Simulation summary

single Mo atom on freestanding 1H-phase MoS₂ monolayer with two S vacancies on opposite faces at nearest sites, adsorbed state, 79-atom supercell of the sheet by r2SCAN+rVV10 -> ε_HOMO relative to E_vac on the atom's side -5.34 eV, bottom empty electronic level, measured from the vacuum level on the side where the atom sits -4.54 eV
single Li atom on freestanding pristine monolayer 1T-HfSe₂, adsorbed state, 48-atom supercell of the sheet by HSE06+rVV10 on r2SCAN+rVV10 geometries (remark: the spin state depends on the k-mesh) -> ε_HOMO relative to E_vac on the atom's side -4.68 eV, bottom empty electronic level, measured from the vacuum level on the side where the atom sits -4.45 eV
one Ti atom on free-standing pristine monolayer 1H-MoTe2, where it lands, in a periodic sheet of 63 atoms by r2SCAN+rVV10 -> ε_HOMO relative to E_vac on the atom's side -3.80 eV, bottom empty electronic level, measured from the vacuum level on the side where the atom sits -3.54 eV
lone lead (Pb) atom on free-standing monolayer hexagonal BN with a single B vacancy whose 3 surrounding atoms are O-substituted, adsorbed state, 71-atom supercell of the sheet by HSE06+rVV10 on r2SCAN+rVV10 geometries -> ε_HOMO relative to E_vac on the atom's side -3.90 eV, bottom empty electronic level, measured from the vacuum level on the side where the atom sits -2.18 eV
one Zr atom on free-standing monolayer 1H-MoS2 with one Mo vacancy, where it lands, in a periodic sheet of 80 atoms by HSE06+rVV10 on r2SCAN+rVV10 geometries -> ε_HOMO relative to E_vac on the atom's side -6.31 eV, bottom empty electronic level, measured from the vacuum level on the side where the atom sits -5.67 eV
Hf adatom on free-standing single-layer hexagonal BN with a four-atom vacancy (one N plus its three nearest neighbours) whose 6 rim atoms are singly H-terminated, adsorbed state, 74-atom supercell of the sheet by HSE06+rVV10 on r2SCAN+rVV10 geometries -> ε_HOMO relative to E_vac on the atom's side -4.04 eV, bottom empty electronic level, measured from the vacuum level on the side where the atom sits -2.13 eV
Na adatom on free-standing 1L 1H-MoSe₂ with one top-face Se atom exchanged for O, at its adsorption site for approach from above, sheet supercell of 81 atoms by HSE06+rVV10 on r2SCAN+rVV10 geometries (remark: the spin state depends on the k-mesh) -> ε_HOMO relative to E_vac on the atom's side -3.81 eV, bottom empty electronic level, measured from the vacuum level on the side where the atom sits -3.47 eV
one molybdenum atom on an unsupported GaSe monolayer with one selenium vacancy on the upper side, at its adsorption site for approach from above, sheet supercell of 63 atoms by HSE06+rVV10 on r2SCAN+rVV10 geometries -> ε_HOMO relative to E_vac on the atom's side -5.72 eV, bottom empty electronic level, measured from the vacuum level on the side where the atom sits -4.39 eV
lone antimony adatom on suspended monolayer 1H-MoS₂ with one Mo vacancy and its entire first S coordination shell of six atoms also vacant, adsorbed state, 74-atom supercell of the sheet by HSE06+rVV10 on r2SCAN+rVV10 geometries -> ε_HOMO relative to E_vac on the atom's side -5.88 eV, bottom empty electronic level, measured from the vacuum level on the side where the atom sits -5.39 eV
Au adatom on freestanding pristine h-BN monolayer, biaxially stretched by 6%, adsorbed state, 72-atom supercell of the sheet by r2SCAN+rVV10 -> ε_HOMO relative to E_vac on the atom's side -5.24 eV, bottom empty electronic level, measured from the vacuum level on the side where the atom sits -3.74 eV
single V atom on freestanding pristine monolayer 1T-SnS₂, adsorbed state, 48-atom supercell of the sheet by HSE06+rVV10 on r2SCAN+rVV10 geometries (remark: the spin state depends on the k-mesh) -> ε_HOMO relative to E_vac on the atom's side -5.27 eV, bottom empty electronic level, measured from the vacuum level on the side where the atom sits -4.87 eV
single V atom on freestanding pristine monolayer 1T-ZrS₂, adsorbed state, 48-atom supercell of the sheet by r2SCAN+rVV10 (remark: the spin state depends on the k-mesh) -> ε_HOMO relative to E_vac on the atom's side -5.05 eV, bottom empty electronic level, measured from the vacuum level on the side where the atom sits -4.88 eV
Co adatom on freestanding h-BN monolayer with a B vacancy, biaxially stretched by 6%, adsorbed state, 71-atom supercell of the sheet by HSE06+rVV10 on r2SCAN+rVV10 geometries -> ε_HOMO relative to E_vac on the atom's side -6.75 eV, bottom empty electronic level, measured from the vacuum level on the side where the atom sits -3.65 eV
single Zr atom on freestanding pristine monolayer 1T-PtSe₂, adsorbed state, 48-atom supercell of the sheet by r2SCAN+rVV10 (remark: the spin state depends on the k-mesh) -> ε_HOMO relative to E_vac on the atom's side -4.07 eV, bottom empty electronic level, measured from the vacuum level on the side where the atom sits -3.84 eV
Mn adatom on freestanding pristine h-BN monolayer, biaxially stretched by 4%, adsorbed state, 72-atom supercell of the sheet by HSE06+rVV10 on r2SCAN+rVV10 geometries -> ε_HOMO relative to E_vac on the atom's side -4.62 eV, bottom empty electronic level, measured from the vacuum level on the side where the atom sits -1.52 eV
one Fe atom on free-standing monolayer 1H-MoSe2 with one Mo vacancy, where it lands, in a periodic sheet of 80 atoms by r2SCAN+rVV10 -> ε_HOMO relative to E_vac on the atom's side -5.08 eV, bottom empty electronic level, measured from the vacuum level on the side where the atom sits -4.64 eV